DFT results

r2SCAN+rVV10 predicts that Bi2In4S9 [P21/m] has a mean on site force constant (Bi) of 105 N/m, a mean on site force constant (In) of 130 N/m and a mean on site force constant (S) of 113 N/m.
r²SCAN predicts that Bi₂ZnSnO₆ [P2₁/c, No. 14] has a mean on site force constant (Bi) of 176 N/m, a mean on site force constant (Zn) of 104 N/m, a mean on site force constant (Sn) of 393 N/m and a mean on site force constant (O) of 144 N/m.
r2SCAN+rVV10 gives SrHI [P4/nmm, No. 129] a mean on site force constant (Sr) of 76 N/m, a mean on site force constant (H) of 42 N/m and a mean on site force constant (I) of 47 N/m.
r²SCAN gives SrGa2Si2O8 [P21/c] a mean on site force constant (Sr) of 93 N/m, a mean on site force constant (Ga) of 403 N/m, a mean on site force constant (Si) of 751 N/m and a mean on site force constant (O) of 323 N/m.
r²SCAN predicts that CaNbSi₂O₇ [C2, No. 5] has a mean on site force constant (Ca) of 141 N/m, a mean on site force constant (Nb) of 411 N/m, a mean on site force constant (Si) of 711 N/m and a mean on site force constant (O) of 307 N/m.
r²SCAN gives Ca5V3O12F [P-1] a mean on site force constant (Ca) of 111 N/m, a mean on site force constant (V) of 844 N/m, a mean on site force constant (O) of 241 N/m and a mean on site force constant (F) of 65 N/m.
r²SCAN predicts that Mn₂AlCr₃Se₈ [R3̄m, No. 166] has a mean on site force constant (Mn) of 104 N/m, a mean on site force constant (Al) of 112 N/m, a mean on site force constant (Cr) of 167 N/m and a mean on site force constant (Se) of 128 N/m.
r2SCAN+rVV10 gives Cs₂Se₃ [Cmc2₁, No. 36] a mean on site force constant (Cs) of 31 N/m and a mean on site force constant (Se) of 90 N/m.
r2SCAN+rVV10 gives BaMg₂BiSb [P3m1, No. 156] a mean on site force constant (Ba) of 58 N/m, a mean on site force constant (Mg) of 63 N/m, a mean on site force constant (Bi) of 86 N/m and a mean on site force constant (Sb) of 86 N/m.
r2SCAN+U gives ZnNi₄O₅ [Immm, No. 71] a mean on site force constant (Zn) of 146 N/m, a mean on site force constant (Ni) of 202 N/m and a mean on site force constant (O) of 165 N/m.
r²SCAN gives Ru₂O₅ [C2/m, No. 12] a mean on site force constant (Ru) of 523 N/m and a mean on site force constant (O) of 228 N/m.
r2SCAN+rVV10 predicts that InAlSnF₆ [Cm, No. 8] has a mean on site force constant (In) of 42 N/m, a mean on site force constant (Al) of 373 N/m, a mean on site force constant (Sn) of 129 N/m and a mean on site force constant (F) of 117 N/m.